Simulation summary

## GeSb2Se2Te2 (R-3m, #166)
r2SCAN results
formation energy: 0.0 eV per atom

## AuAl (P-6m2), In substituting for Al, 5.56% In
r2SCAN results
lattice constant a: 3.945 Å
lattice constant c: 2.798 Å
mean distance from the doped site to its 8 nearest neighbours: 2.812 Å
change in volume per atom: 1.301 %

## Ba3Au4Cu2 (C2/m)
HISS results
calculated band gap: 0.0 eV

## RhCu (I41/amd), (101) surface, 9.9 Å film
PBEsol results
calculated band gap: 0.0 eV